Calculated properties

When Hf3ZrO (P-1) is calculated with r2SCAN, the modulus of elasticity in shear is 75 GPa and the elastic modulus (E) is 191 GPa.
When SiSe2 (P42/nmc) is calculated with r2SCAN+rVV10, the modulus of elasticity in shear is 17 GPa and the elastic modulus (E) is 44 GPa.
When CaHf5O11 (Cmcm) is calculated with r2SCAN, the modulus of elasticity in shear is 65 GPa and the elastic modulus (E) is 172 GPa.
When Ni2GaO4 (Fd-3m) is calculated with r2SCAN, the modulus of elasticity in shear is 53 GPa and the elastic modulus (E) is 148 GPa.
We ran r2SCAN on Y4BS3 (Cmmm) and found that its modulus of elasticity in shear is 64 GPa and its elastic modulus (E) is 155 GPa.
When ordered MgTe0.75Se0.25 (P-43m) is calculated with r2SCAN+rVV10, the modulus of elasticity in shear is 14 GPa and the elastic modulus (E) is 38 GPa.
When Co2NbGa (Fm-3m) is calculated with r2SCAN, the modulus of elasticity in shear is 99 GPa and the elastic modulus (E) is 257 GPa.
When NaV2O4 (C2/c) is calculated with r2SCAN+U, the modulus of elasticity in shear is 40 GPa and the elastic modulus (E) is 103 GPa.
We ran r2SCAN on TlP5 (Pmc21) and found that its modulus of elasticity in shear is 14 GPa and its elastic modulus (E) is 36 GPa.
When Sc3Bi2Te (C2/m) is calculated with r2SCAN+rVV10, the modulus of elasticity in shear is 40 GPa and the elastic modulus (E) is 99 GPa.
We ran r2SCAN on Nb4N5 (I4/m) and found that its modulus of elasticity in shear is 171 GPa and its elastic modulus (E) is 429 GPa.
When Zr2AlN (Cmcm) is calculated with r2SCAN, the modulus of elasticity in shear is 102 GPa and the elastic modulus (E) is 252 GPa.
When BaZn3Al2 (Cmcm) is calculated with r2SCAN, the modulus of elasticity in shear is 26 GPa and the elastic modulus (E) is 67 GPa.
When BaSb3 (C2/m) is calculated with r2SCAN, the modulus of elasticity in shear is 19 GPa and the elastic modulus (E) is 46 GPa.
When Sr5V3O13 (P63/m) is calculated with r2SCAN, the modulus of elasticity in shear is 32 GPa and the elastic modulus (E) is 84 GPa.
We ran r2SCAN on Sc3SbTe3 (I4132) and found that its modulus of elasticity in shear is 31 GPa and its elastic modulus (E) is 75 GPa.